{"compound": "monoclinic CoO₆SnW", "space_group": "P2", "method": "r2SCAN+U+rVV10", "mass density [g/cm3]": 7.53, "ΔE vs. competing phases [meV per atom]": 18}
{"compound": "tetragonal GaGeMn₂", "space_group": "I4/mmm", "system": "double counting: fixed, kelvin: 600", "method": "r2SCAN+DMFT at 600 K with a fixed double counting, paramagnetic", "charge gap of the paramagnetic DMFT solution [eV]": 0.0, "largest screened local moment along one axis from paramagnetic DMFT [Bohr magnetons]": 2.79, "largest instantaneous local magnetic moment along one axis from DMFT [Bohr magnetons]": 3.14}
{"compound": "CoPd7Ga4", "space_group": "Pm", "system": "double counting: fixed, bands: pbesol, kelvin: 600", "method": "PBEsol+DMFT at 600 K with a fixed double counting", "magnetic-ion character at the poorer band edge in DMFT, set to 0 if gapless or if a wide band determines the gap [%]": 0.00}
{"compound": "monoclinic In₂SnTi", "space_group": "P2/m", "method": "DFT (r2SCAN)", "maximum local moment m_max [Bohr magnetons]": 0.69, "μ_0M_s [T]": 0.00, "magnitude of the spin polarisation P at the Fermi energy [%]": 0.00, "energy of the lowest non-ferromagnetic order relative to the ferromagnetic state [meV per magnetic atom]": -10}